Calculated properties

monoclinic CuAlGaS3Br (Cm, monoclinic), +1.5% shear strain between [001] and [010] by HISS => calculated band gap 3.06 eV
rhombohedral Al7P2As3Sb2 (R3m, rhombohedral) by PBEsol => lowest ω_opt(Γ) (< 0 if imaginary) 35.03 1/cm
Co4CuAgAl2 (Cmmm) by r²SCAN => atomic volume 12.6 Å3/atom
In4AuSb4As (Imm2) by PBEsol => average DOS within approximately ±0.4 eV of the Fermi level 0.405 states/eV per atom, isotropic shear modulus μ (Hill approximation) 8.32 GPa, modulus of elasticity (Hill average) 23.59 GPa, highest Gamma-point phonon wavenumber of the calculated cell 208.1 1/cm, mixing enthalpy with respect to Imm2 In4AuSb5 and Imm2 In4AuAs5 14.64 meV/atom, Hill-averaged Poisson ratio 0.418
cubic NaAg3SiSe4 (P-43m, cubic) by r²SCAN => atomic volume 30.0 Å3/atom
orthorhombic Ag2O (Pnma, orthorhombic) by PBEsol => formation energy from the elements 0.03 eV/atom [lab value: Ag2O (cubic, Pn-3m): formation enthalpy = -0.107 eV/atom (298 K)]
monoclinic Rb2LuSbTe4 (P2/m, monoclinic) by PBEsol (remark: without LO-TO splitting) => ω_max(Γ) 152 1/cm
hexagonal HfCu2 (P6/mmm, hexagonal), +2.25% biaxial strain in the (0001) plane by HSEsol (remark: without LO-TO splitting) => ω_max(Γ) 211 1/cm
monoclinic Y2TeSeF2 (C2/m, monoclinic) by LDA => hole effective mass (harmonic mean over directions) 0.324 mₑ
hexagonal AgNiP (P-6m2, hexagonal) by SevenNet-0 (machine-learned potential) (remark: doubtful: it relaxed to a cell whose proportions differ from the given one's by over 8%) => lowest ω_opt(Γ) (< 0 if imaginary) 51.98 1/cm
trigonal CoBi2O6 (P-31m, trigonal) by PBEsol => atomic volume 12.3 Å3/atom
tetragonal Ti2IrAg (P4/mmm, tetragonal), on the lattice of Sc2IrAg by r²SCAN (remark: without LO-TO splitting) => ω_max(Γ) 236 1/cm
monoclinic ordered BeBr1.5I0.5 (Cm, monoclinic), on the lattice of Be2Cl3I by HSE06+D3 => average nearest-neighbor distance 2.204 Å, mean bond length between the Br site and its 2 nearest neighbours 2.167 Å
MgHgTh2N4 (Pmm2) by MACE-MPA-0 (machine-learned potential) => formation energy from the elements -0.93 eV/atom
monoclinic TlAsF4 (C2, monoclinic) by DSH+SOC => calculated band gap 7.48 eV
hexagonal BaPdSn (P63/mmc, hexagonal) by vdW-DF-C09 => atomic volume 29.4 Å3/atom